ωB97X-D3(BJ) predicts that the gas-phase protolysis Cu(P(CH3)3)Cp + CH3OH → Cu(P(CH3)3)(CH3O) + CpH has an interatomic distance R(Cu-O) of the newly created bond in the first product of 1.80 Å, a first-product Mayer bond order for the newly created Cu–O bond of 0.87, a net atomic charge of Cu in the first product by Hirshfeld partitioning of 0.25 e, a newly formed H–C bond distance in product 2 of 1.11 Å and a Mayer bond order (MBO) of the newly formed H–C bond in the second product of 0.92.